According to r2SCAN+U, LiSc4AlO8 [P63mc] (no spin) has a volume per atom of 11 Å3/atom.
According to r2SCAN, Ba3Ge4O6 [P-1] has an E_f of -2.1 eV atom⁻¹.
At the r2SCAN+U level, Mo2O5 (dimolybdenum pentoxide) [No. 15] shows a magnetic moment per atom of 0.0 μ_B/atom.
According to r2SCAN+U, VB2O4 [No. 14] has a modulus of elasticity in shear of 120 GPa and a Young's modulus E of 297 GPa.
According to r2SCAN+rVV10, MgGeBi2 [No. 160] has a density of 7.00 g/cm³, an energy relative to competing phases of 113 meV per atom, an E_coh per atom of 2.76 eV atom⁻¹ and a Fermi-level density of states of 0.11 per eV per atom.
According to HSE06, ZnGeN2H6S6 [No. 24] has a volume per atom of 28 Å3/atom.
According to r2SCAN+U, the barium titanium fluoride Ba2TiF6 [No. 4] has a volume per atom of 17 Å3/atom.
According to r2SCAN+rVV10, FeScAlCrTe6 [Cm] has an E_f of -0.6 eV atom⁻¹.
At the r2SCAN level, the (20-21) surface of Zr3Os3Si2B [P-62m] shows an E_surf of 2.5 J/m².
According to G0W0 from r2SCAN (with r2SCAN's spin-orbit coupling added), BeGeO3 [Cmcm] has a computed minimum direct band gap (G0W0+SOC) of 5.54 eV and a computed difference between the direct and fundamental band gaps (G0W0+SOC) of 0.09 eV.
According to r2SCAN, the (0001) surface of V5Os3B12 [P-6m2] has an E_surf of 3.3 J/m².
According to r2SCAN+rVV10, SnInSiSb [No. 7] has a density of 5.07 g/cm³, an energy relative to competing phases of 85 meV per atom, an E_coh per atom of 3.45 eV atom⁻¹ and a Fermi-level density of states of 0.02 per eV per atom.